DFT results

r2SCAN+U run on Zn3Mn3O8 (C2/m) finished: C46 = 22.8 GPa
r2SCAN+U run on MnFeGaO₄ (Imma) finished: C11 = 285 GPa, C12 = 100 GPa, C13 = 151 GPa, C22 = 282 GPa, C23 = 151 GPa, C33 = 236 GPa
r²SCAN run on Al2CrS4 (I-4) finished: C11 = 75.6 GPa, C12 = 30.0 GPa, C13 = 36.2 GPa, C33 = 47.4 GPa, C44 = 29.3 GPa, C66 = 24.0 GPa
r2SCAN+rVV10 run on Sn₃GeS₄ (Pm) finished: C46 = 1.8 GPa
r2SCAN+U run on SrLaMnTaO₆ (Pc) finished: C11 = 246 GPa, C12 = 107 GPa, C13 = 114 GPa, C22 = 214 GPa, C23 = 107 GPa, C33 = 227 GPa
r²SCAN run on Hf3ZnO (Cmcm) finished: C44 = 62.7 GPa, C55 = 111 GPa, C66 = 140 GPa
r²SCAN run on Mn2Ni5Si (Pbam) finished: C44 = 115 GPa, C55 = 114 GPa, C66 = 45.9 GPa
r²SCAN run on CuP₂O₆ (C2/c) finished: C44 = 60.7 GPa, C55 = 27.0 GPa, C66 = 28.5 GPa, C15 = -2.8 GPa, C25 = -8.0 GPa, C35 = -15.9 GPa
r²SCAN run on Na2Cd(SeO4)2·2H2O (P21/c) finished: C11 = 66.4 GPa, C12 = 29.5 GPa, C13 = 32.3 GPa, C22 = 65.5 GPa, C23 = 21.2 GPa, C33 = 57.2 GPa
r2SCAN+U run on Sr₂MgFeO₆ (Fm3̄m) finished: C11 = 254 GPa, C12 = 83.2 GPa, C44 = 84.8 GPa
r²SCAN run on MoP (I4₁md) finished: C11 = 406 GPa, C12 = 162 GPa, C13 = 156 GPa, C33 = 328 GPa, C44 = 114 GPa, C66 = 183 GPa
r2SCAN+rVV10 run on Cd₂SnGeAs₄ (I4̄2m) finished: C11 = 79.7 GPa, C12 = 49.3 GPa, C13 = 48.8 GPa, C33 = 89.9 GPa, C44 = 34.1 GPa, C66 = 33.8 GPa